GGA-PBEsol gives Cs6H4IBr (space group No. 12) a formation energy per atom of -0.71 eV per atom.